Calculated properties

interstitial H at the coincidence interface of C54 TiSi2(001) with N-terminated wurtzite AlN(000-1), one solute atom per 0.79 nm², matched at 4:9 surface cells, rotated by 0.1°, AlN strained by 2.5% and 1.9%, with a the shortest axis and c the longest
functional: RPBE
remark: the same calculation in r2SCAN missed its lab check; an idealized interface, with no sites tried inside the AlN; on the faces it's nearly two separate defects; the conductor would break within itself first; the fracture surfaces are metastable; includes a transfer of charge that parted faces wouldn't have
Rice-Wang change in the work of separation per solute atom (negative if embrittling) (solute on the AlN fracture surface): -2.20 eV

Ta at the Σ9 (114)[1-10] symmetric tilt grain boundary in fcc Rh, one solute atom per 1.23 nm²
functional: DFT-PBEsol
remark: only its sign in r2SCAN was checked against measurements; the fracture surfaces are metastable
Rice-Wang change in the work of separation per solute atom (negative if embrittling) (solute at its most stable site on either fracture surface): -0.12 eV